Calculated properties

## hexagonal close-packed Ag, (10-10) face, t_film = 9.9 Å
DFT-r2SCAN results
work function φ: 4.39 eV
lab value: Ag (phase not stated): work function 4.46 eV (average of reported values)

## monoclinic Ga6P5N (Cm, no. 8)
DFT-PBEsol results
G_VRH: 53.45 GPa
VRH-averaged elastic modulus E: 132.5 GPa
ω_max(Γ) of the simulation cell: 627.1 cm⁻¹
ΔH_mix relative to GaP (R-3m) and GaN (R-3m): 19.90 meV atom⁻¹

## orthorhombic Ta2O5 (tantalum oxide) (Pmmn, no. 59), (010) face, t_film = 19.5 Å
rev-vdW-DF2 results
remark: doubtful: it includes the strain energy of another functional's geometry
E_surf: 0.83 J m-2

## TiNbRu2 (Fm-3m), neutral Ru-on-Ti antisite, 32-atom cell
PW91 results
remark: doubtful
density of states within about 0.4 eV of the Fermi energy: 0.808 states/eV per atom

## trigonal MoSSe (P3m1, no. 156), Mo-site vanadium (site 3 of 4), dopant: V, 25%
vdW-DF-C09 results
remark: doubtful: the moment doesn't fit the electron count, so bands are partly filled on this k-mesh
calculated energy gap between occupied and unoccupied states: 0.000 eV

## rhombohedral TaS2 (tantalum sulfide) (R-3m, no. 166), two-dimensional structure, thickness of 4 layers
RPBE results
calculated energy band gap: 0.00 eV

## arsenopyrite FeAsS, (010) face, t_film = 11.2 Å
DFT-PBE results
remark: doubtful
ionization potential (IP): 4.77 eV

## tetragonal intermetallic PdGa5 (I4/mcm, no. 140)
optB88-vdW results
remark: doubtful
density of states within about 0.4 eV of the Fermi energy: 0.253 states/eV per atom

## PdTa2S2Se4 (C2/m), sheet, 1 layer
PBE+D3(BJ) results
work function φ: 5.28 eV

## alpha-LiFeO2-type LiInO2
HSE06@PBE results
calculated direct band gap: 3.781 eV

## WMoS2Se2 (Cm), sheet, 2 layers
PBE+D3(BJ) results
remark: doubtful
CBM effective mass: 0.54 m_e

## tetragonal NaTaSO2 (P4/mmm, no. 123)
DFT (LDA) results
remark: doubtful: the cell and its end members may not have kept one structure
ΔH_mix relative to NaTaO3 (Pm-3m) and NaTaS3 (Pm-3m): -9.905 meV atom⁻¹

## trigonal Mo2SSe3 (P3m1, no. 156), neutral point defect V_S, 24-atom simulation cell, with respect to the elemental phases
PBE+D3(BJ) results
formation energy: 3.59 eV

## monoclinic YTaO4 (yttrium tantalum oxide) (P2_1, no. 4), (100) face, t_film = 15.3 Å
HSE06@PBE results
ionization potential (IP): 7.99 eV

## cubic AlF3
LAK results
calculated largest E_g near the Fermi energy: 8.043 eV
calculated energy gap between occupied and unoccupied states: 8.043 eV
lab value: AlF3 (R-3c): band gap 11.0 eV (approximate value)

## SnPbSTe (R3m), (11-20) surface, 4.4 Å film
HSEsol results
CBM depth below vacuum: 3.41 eV